GeSb2Te4 (GST124), isolated sheet, +4% uniaxial strain along the shortest lattice vector | PBE | average nearest-neighbour interatomic distance 2.974 Å | vertical height h between the lowest and highest atoms 10.99 Å | minimum first-shell distance around Ge 2.814 Å | distance from Ge to its farthest first-shell neighbor 2.873 Å | lateral strain ε_lat (in-plane) -0.996 %
Zn3MgS3Se in R3m, +1.5% axial strain along [1-100] at fixed cross-section | PBEsol | average nearest-neighbour interatomic distance 2.361 Å | minimum first-shell distance around Se 2.421 Å | distance from Se to its farthest first-shell neighbor 2.446 Å
CoB (cobalt monoboride) in Pnma, +2.4% axial strain along [010] at fixed cross-section | PBE | average nearest-neighbour interatomic distance 1.978 Å | minimum first-shell distance around Co 2.083 Å | distance from Co to its farthest first-shell neighbor 2.176 Å
MnP-type nickel monosilicide, under biaxial strain of +3% in the (001) plane, other dimensions fixed | PBE | average nearest-neighbour interatomic distance 2.322 Å | minimum first-shell distance around Si 2.322 Å | distance from Si to its farthest first-shell neighbor 2.758 Å
LT-PtTiGe, +2.4% axial strain along [001] at fixed cross-section | PBE | average nearest-neighbour interatomic distance 2.614 Å | minimum first-shell distance around Ti 2.614 Å | distance from Ti to its farthest first-shell neighbor 2.614 Å
PbF4 (lead tetrafluoride) in I4/mmm, keeping the SnF4 lattice | PBE+D3(BJ) | average nearest-neighbour interatomic distance 2.030 Å | average nearest-neighbor distance at the 6-coordinate Pb site 2.047 Å
Y-Ga compound YGa2 in P6/mmm, keeping the LaGa2 lattice | PBEsol | average nearest-neighbour interatomic distance 2.755 Å | average nearest-neighbor distance at the 12-coordinate Y site 3.305 Å
HfNbGa4 in Pmmm, on the lattice of HfVGa4 | PBE | average nearest-neighbour interatomic distance 2.625 Å | average nearest-neighbor distance at the 14-coordinate Nb site 2.935 Å
silver lithium tantalum oxide AgLiTa2O6 in Cmmm, keeping the NaLiTa2O6 lattice | PBE | average nearest-neighbour interatomic distance 2.086 Å | average nearest-neighbor distance at the 8-coordinate Ag site 2.616 Å
SbVN2Cl2, isolated sheet, +1.6% equibiaxial in-plane strain | PBEsol | average nearest-neighbour interatomic distance 2.233 Å | vertical height h between the lowest and highest atoms 6.088 Å | minimum first-shell distance around Cl 2.601 Å | distance from Cl to its farthest first-shell neighbor 2.838 Å
SnGe3Te4 in Pm, +3% biaxial strain in the (001) plane, other dimensions held | rev-vdW-DF2 | average nearest-neighbour interatomic distance 2.816 Å | minimum first-shell distance around Te 2.767 Å | distance from Te to its farthest first-shell neighbor 3.470 Å
InPbNH2 in P-6m2, keeping the CaInNH2 lattice | rev-vdW-DF2 | average nearest-neighbour interatomic distance 2.236 Å | average nearest-neighbor distance at the 6-coordinate Pb site 2.365 Å
HfN (hafnium nitride) in Fm-3m, keeping the InN lattice | PBEsol | average nearest-neighbour interatomic distance 2.325 Å | average nearest-neighbor distance at the 6-coordinate Hf site 2.325 Å
Lu-Hg-Sn compound LuHgSn in F-43m, keeping the LuAuSn lattice | PBEsol | average nearest-neighbour interatomic distance 2.840 Å | average nearest-neighbor distance at the 8-coordinate Hg site 2.840 Å
GeS (germanium monosulfide), isolated sheet, +0.5% equibiaxial in-plane strain | PBE | average nearest-neighbour interatomic distance 2.422 Å | vertical height h between the lowest and highest atoms 2.562 Å | minimum first-shell distance around S 2.422 Å | distance from S to its farthest first-shell neighbor 2.473 Å
α-magnesium antimonide, keeping the Mg3Bi2 lattice | PBEsol | average nearest-neighbour interatomic distance 2.931 Å | average nearest-neighbor distance at the 7-coordinate Sb site 3.012 Å